r²SCAN run on ZnRuNi2C (space group P4/mmm, no. 123) finished: calculated Eg = 0.00 eV
HSE06 run on EuCo2As2O8 (space group R-3, no. 148) finished: calculated Eg = 1.96 eV